DFT results

HSE06 gives Ba2O9PbZr3 in C2 a mixing energy relative to PbZrO3 and BaZrO3 in the Amm2 structure of 3.768 meV per atom.